Computed values

r²SCAN+rVV10 predicts that Tl3La2AcS6 [C2/m, No. 12] has an energy separation ΔE to the next valence band of 0.93 eV.
r²SCAN+rVV10 predicts that AgInGa4Te8 [C2, No. 5] has an occupation n_4d per Ag atom of 9.9, a silver 4d band centre (filled states only, valence band top at zero) of -3.74 eV, an occupation n_5s per In atom of 1.1, an indium 5s band centre (filled states only, valence band top at zero) of -6.35 eV, an occupation n_5p per In atom of 1.7 and an occupation n_4s per Ga atom of 1.2.
r2SCAN meta-GGA gives Cu2InAlSe2S2 [C2, No. 5] a density of states effective mass for electrons of 0.16 m0, an effective conduction band density of states (300 K) of 1.6e+18 per cm³, an energy separation to the next conduction band of 1.38 eV, an effective mass of a hole (m*h) of 1.3 m0, a hole DOS effective mass of 2.6 m0 and an effective density of states for holes at T = 300 K of 1e+20 per cm³.
r2SCAN meta-GGA gives Au2ZnGa2 [P-3m1, No. 164] a reflectivity at 450 nm of 68 %, a reflectivity at 550 nm of 66 %, a reflectivity at 633 nm of 63 % and a reflectivity at 650 nm of 62 %.
r2SCAN meta-GGA gives Pt3GaB [R32, No. 155] an absorption cross section per particle volume (C_abs/V) for a small sphere immersed in water, 400 to 700 nm of 17 μm²/μm³ and an absorption cross section per particle volume (C_abs/V) for a small sphere immersed in water, 700 to 1350 nm of 4.3 μm²/μm³.
r²SCAN+rVV10 predicts that ZnGa2Te2S2 [C2, No. 5] has an electron effective mass m* of 0.26 m0.
r2SCAN meta-GGA gives TmRh3B2 [P6/mmm] a reflectivity at 450 nm of 48 %, a reflectivity at 550 nm of 54 %, a reflectivity at 633 nm of 58 % and a reflectivity at 650 nm of 59 %.
r²SCAN+rVV10 predicts that KPaSe2S [P4/mmm, No. 123] has a zz component of the Se electric-field-gradient tensor in its principal axis system of -2.60 ×10²¹ V/m², an asymmetry parameter η of the Se EFG tensor of 0.40, a zz component of the S electric-field-gradient tensor in its principal axis system of -1.61 ×10²¹ V/m², an asymmetry parameter η of the S EFG tensor of 0.00, an absolute value of eQV_zz/h at the sulfur nucleus of 2.70 MHz and a highest zero-field quadrupole resonance frequency of the S nuclei of 1.35 MHz.
r²SCAN+rVV10 predicts that Zr3TiS8 [R-3m] has a bulk elastic modulus of 37 GPa.
r2SCAN meta-GGA predicts that CaLaPt5Ge2 [P4/mmm, No. 123] has a DOS(EF) (with SOC) of 0.37 per eV per atom.
HSE06 hybrid DFT predicts that Tl3Sc(PO4)2 [P-3m1, No. 164] has a calculated band gap of 4.6 eV.
r²SCAN + spin-orbit coupling predicts that ottemannite tin sesquisulfide has a spin-orbit-induced spin splitting in the valence band of 0.00 meV, a spin-splitting parameter α of the valence band of 0.00 eV Å, a CB spin splitting of 0.00 meV and a spin-splitting strength α in the conduction band of 0.00 eV Å.